HSE06@PBE run on Al2AsSb (R3m), (11-20) surface, 6.3 Å film finished: ionization energy = 5.39 eV
r2SCAN meta-GGA run on Pb2TeS (P4/mmm), (110) surface, 12.6 Å film finished: ionization energy = 4.53 eV